Calculated properties

Within PBEsol, LuGaF6 (R-3) is found to have a bulk modulus of 11 GPa.